Simulation summary

At the LAK with a full core hole on r²SCAN geometries level, an O atom (neighbours Ga at 1.84 Å (which has 4 O), Zn at 2.05 Å (4 O), Zn at 2.14 Å (4 O), Zn at 2.21 Å (5 O)) in amorphous InGaZnO4 of low density (5.53 g/cm³) (defect-free, quenched sample 5, 1 eV broadening, energy scale calibrated to ZnO's measured peak) (remark: such values missed their lab check; a learned potential made the glass) shows an O K-edge onset energy (σ = 0.25 Mb) of 531.43 eV, a center of mass of the O K-edge XAS spectrum between 528 and 548 eV of 538.25 eV, a photon energy of the 1st of 3 absorption maxima at the oxygen K edge of 534.0 eV, an energy of the 2nd of 3 maxima in the oxygen K-edge X-ray absorption spectrum of 536.4 eV and a position of the 3rd of 3 oxygen K-edge X-ray absorption peaks of 544.7 eV.